DFT results

Within DFT-PBEsol, Nb3MnSi2Sn2 (#187) (remark: without LO-TO splitting) is found to have an ω_max(Γ) of 436 1/cm.
Within PET-MAD-S 1.6 (machine-learned potential), AgCu2Au (#119) (remark: without LO-TO splitting) is found to have an ω_max(Γ) of 184 1/cm.
AgLa4O7 (#12) was studied in SevenNet-0 (machine-learned potential) (remark: without LO-TO splitting), where its ω_max(Γ) equals 497 1/cm.
C8H32B6CrO2 (#14) was studied in rVV10 (remark: not the ground state; without LO-TO splitting), where its ω_max(Γ) equals 3063 1/cm.